Simulation summary

a mean-field microkinetic model on rev-vdW-DF2 (worse than guessing on published processes) gives the Ir(EtCp)(COD)/O2 thermal ALD process for Ir on Ir(211) (doses: 10 Pa for 2 s then 100 Pa for 10 s, with 5 s purges, cod: 1,5-cyclooctadiene) (remark: this model missed its lab check; every site acts as a step edge in the model; the precursor already loosens a ligand as it lands; the model has no sink for the precursor's carbon, so any that stays limits growth; crowding rests on a rough rule; rests on which adsorbates are assumed to crowd each other; the precursor may go on decomposing, so the real window may end far lower; the film may be impure; by-products leave only because the model's crowding weakens their binding; near this end, the outcome rests on a by-product's vapour pressure, which is very unsure) a lowest temperature of the ALD window (scanned from 50 to 400 °C) of 350 °C.